Formula & Case & Theory & Specific surface energy [J m-2] \\
\hline
zircon lutetium orthovanadate & (110) surface plane, 7.5 Å film & DFT (r2SCAN) & 1.0 \\